DFT results

Q: What does r2SCAN meta-GGA give for an O atom (bonded to 1 Ga and 2 Zn at 1.79 to 1.95 Å) in amorphous 1:4:1 indium-gallium-zinc oxide (defect-free, melt-quenched sample 7) (remark: such values missed their lab check; a learned potential made the glass)?
A: The ¹⁷O NMR quadrupolar coupling parameter C_Q is 3.55 MHz and the EFG asymmetry parameter η is 0.74.

Q: What does HSE06 on r2SCAN geometries give for an O atom (bonded to 2 Ga and 1 Zn; 3.68 Å from the defect) at interstitial H (charge +1; as a hydroxyl; nearest metals Ga at 2.3 Å, Zn at 2.4 Å, Zn at 2.8 Å, Ga at 3.0 Å and Ga at 3.3 Å) in amorphous Ga-Zn oxide (Ga:Zn = 5:1) (remark: such values missed their lab check; a learned potential made the glass)?
A: The ¹⁷O NMR quadrupolar coupling parameter C_Q is 4.77 MHz.

Task: estimate the HSE06 on r2SCAN geometries result for an O atom (bonded to 2 In and 2 Zn at 1.96 to 2.19 Å) in amorphous 5:1:6 indium-gallium-zinc oxide (defect-free, melt-quenched sample 5) (remark: such values missed their lab check; a learned potential made the glass).
Answer: ¹⁷O NMR quadrupolar coupling parameter C_Q -1.50 MHz

Q: What does LAK on r2SCAN geometries give for an O atom (bonded to 1 In and 2 Ga; 2.60 Å from the defect) at an O vacancy (charge +2; the missing O was bonded to 2 In and 2 Ga; nearest metals Ga at 1.7 Å, Ga at 2.2 Å, In at 2.5 Å, In at 2.9 Å and Ga at 3.1 Å) in amorphous ternary oxide containing indium and gallium in a mole ratio of 1 to 5 (remark: such values missed their lab check; a learned potential made the glass; includes a lasting rearrangement of the glass)?
A: The ¹⁷O NMR quadrupolar coupling parameter C_Q is 5.43 MHz.

Task: estimate the r2SCAN meta-GGA result for an O atom (bonded to 2 Ga and 2 Zn; 3.95 Å from the defect) at an O vacancy holding two H (charge +2; as one H on metal and a hydroxyl; the missing O was bonded to 2 In and 2 Ga; nearest metals Ga at 1.9 Å, Ga at 2.4 Å, In at 2.5 Å, In at 3.0 Å and In at 3.4 Å) in amorphous 2:3:1 indium-gallium-zinc oxide (remark: such values missed their lab check; a learned potential made the glass).
Answer: ¹⁷O NMR quadrupolar coupling parameter C_Q 3.81 MHz and EFG asymmetry parameter η 0.71

Task: estimate the LAK on r2SCAN geometries result for an O atom (bonded to 2 Ga and 1 Zn; 3.07 Å from the defect) (the higher in coupling of 2 such) at an O vacancy (charge +2; the missing O was bonded to 2 Ga and 1 Zn; nearest metals Ga at 2.3 Å, Zn at 2.3 Å, Ga at 2.4 Å, Ga at 3.1 Å and Ga at 3.4 Å) in amorphous ternary oxide containing gallium and zinc in a mole ratio of 2 to 1 (remark: such values missed their lab check; a learned potential made the glass).
Answer: ¹⁷O NMR quadrupolar coupling parameter C_Q 5.09 MHz

Task: estimate the r2SCAN meta-GGA result for an O atom (bonded to 3 In; 3.30 Å from the defect) at an O vacancy with one H 2.0 Å away (charge -1; as H on metal; the missing O was bonded to 3 In and 1 Zn; the metals nearest to the vacant site are Zn at 1.5 Å, In at 2.0 Å, In at 2.3 Å, In at 2.8 Å and In at 3.0 Å) in amorphous In-Zn oxide (In:Zn = 1:1) (remark: such values missed their lab check; a learned potential made the glass; it may ionize in a larger cell; metals trap two of the electrons, and in HSE06 such forms are almost never as stable as charge +1).
Answer: ¹⁷O NMR quadrupolar coupling parameter C_Q 5.79 MHz and EFG asymmetry parameter η 0.45

Task: estimate the r2SCAN meta-GGA result for an O atom (neighbours Zn at 1.93 Å (which has 4 O), Zn at 2.03 Å (4 O), Zn at 2.11 Å (4 O), In at 2.15 Å (5 O); 2.37 Å from the defect) at an O vacancy with one H 3.5 Å away (charge -1; as H on metal; the missing O was bonded to 1 In and 3 Zn; the metals nearest to the vacant site are Zn at 1.5 Å, Zn at 2.0 Å, Zn at 2.1 Å, In at 2.1 Å and In at 3.5 Å) in amorphous ternary oxide containing indium and zinc in a mole ratio of 1 to 3 (remark: such values missed their lab check; a learned potential made the glass; it may ionize in a larger cell; metals trap two of the electrons, and in HSE06 such forms are almost never as stable as charge +1; the sign means little, as η is near 1).
Answer: ¹⁷O NMR quadrupolar coupling parameter C_Q 2.75 MHz and EFG asymmetry parameter η 0.95

Task: estimate the r2SCAN meta-GGA result for an O atom (bonded to 1 In and 3 Zn; 2.67 Å from the defect) at an O vacancy (charge +2; the missing O was bonded to 2 In and 1 Zn; nearest metals Zn at 2.2 Å, In at 2.3 Å, In at 2.4 Å, Zn at 2.7 Å and In at 3.0 Å) in amorphous 3:1:2 indium-gallium-zinc oxide (remark: such values missed their lab check; a learned potential made the glass; includes a lasting rearrangement of the glass).
Answer: ¹⁷O NMR quadrupolar coupling parameter C_Q 2.42 MHz and EFG asymmetry parameter η 0.45

Task: estimate the HSE06 on r2SCAN geometries result for an O atom (bonded to 2 In and 2 Zn; 2.96 Å from the defect) at an O vacancy (charge 0; the missing O was bonded to 3 In and 1 Zn; nearest metals In at 2.0 Å, In at 2.1 Å, Zn at 2.5 Å, In at 2.7 Å and Zn at 2.9 Å) in amorphous In-Ga-Zn oxide (In:Ga:Zn = 3:1:1) (remark: such values missed their lab check; a learned potential made the glass; it may ionize in a larger cell).
Answer: ¹⁷O NMR quadrupolar coupling parameter C_Q 3.18 MHz

Task: estimate the r2SCAN meta-GGA result for an O atom (bonded to 4 In; to 4 In and 1 Zn without the defect; 3.13 Å from the defect) at interstitial H (charge -1; as H on metal; nearest metals In at 1.8 Å, Zn at 2.2 Å, Zn at 2.5 Å, In at 2.7 Å and In at 3.0 Å) in amorphous ternary oxide containing indium and zinc in a mole ratio of 2 to 1 (remark: such values missed their lab check; a learned potential made the glass; usually not the lowest form at this charge; includes a lasting rearrangement of the glass; the sign means little, as η is near 1).
Answer: ¹⁷O NMR quadrupolar coupling parameter C_Q 1.71 MHz and EFG asymmetry parameter η 0.97

Q: What does HSE06 on r2SCAN geometries give for an O atom (bonded to 3 In and 1 Zn; to 3 In without the defect; 3.35 Å from the defect) at interstitial H (charge -1; as a hydroxyl; nearest metals Zn at 2.5 Å, Zn at 2.6 Å, Ga at 2.7 Å, In at 2.9 Å and Zn at 3.0 Å) in amorphous 1:1:2 indium-gallium-zinc oxide (remark: such values missed their lab check; a learned potential made the glass; metals trap two of the electrons, and in HSE06 such forms are almost never as stable as charge +1; includes a lasting rearrangement of the glass)?
A: The ¹⁷O NMR quadrupolar coupling parameter C_Q is 2.11 MHz.

Q: What does r2SCAN meta-GGA give for an O atom (bonded to 3 In and 1 Ga at 1.88 to 2.28 Å) in amorphous ternary oxide containing indium and gallium in a mole ratio of 2 to 1 (defect-free, melt-quenched sample 4) (remark: such values missed their lab check; a learned potential made the glass)?
A: The ¹⁷O NMR quadrupolar coupling parameter C_Q is -2.75 MHz and the EFG asymmetry parameter η is 0.19.

Q: What does r2SCAN meta-GGA give for an O atom (bonded to 4 Zn at 1.87 to 2.08 Å) in amorphous ternary oxide containing gallium and zinc in a mole ratio of 1 to 5 (defect-free, melt-quenched sample 4) (remark: such values missed their lab check; a learned potential made the glass; the sign means little, as η is near 1)?
A: The ¹⁷O NMR quadrupolar coupling parameter C_Q is -2.28 MHz and the EFG asymmetry parameter η is 0.90.

Task: estimate the LAK on r2SCAN geometries result for an O atom (bonded to 1 In, 1 Ga and 1 Zn; 2.20 Å from the defect) at interstitial H (charge -1; as H on metal; nearest metals Zn at 1.6 Å, Zn at 1.7 Å, Ga at 2.5 Å, Zn at 2.5 Å and Ga at 3.0 Å) in amorphous 2:1:3 indium-gallium-zinc oxide (remark: such values missed their lab check; a learned potential made the glass; usually not the lowest form at this charge).
Answer: ¹⁷O NMR quadrupolar coupling parameter C_Q 5.72 MHz

Q: What does LAK on r2SCAN geometries give for an O atom (bonded to 2 In and 1 Ga; 2.97 Å from the defect) at an O vacancy (charge 0; the missing O was bonded to 1 In and 2 Ga; nearest metals In at 1.6 Å, Ga at 1.7 Å, Ga at 2.2 Å, Zn at 3.4 Å and Zn at 3.5 Å) in amorphous 2:1:1 indium-gallium-zinc oxide (remark: such values missed their lab check; a learned potential made the glass)?
A: The ¹⁷O NMR quadrupolar coupling parameter C_Q is 4.67 MHz.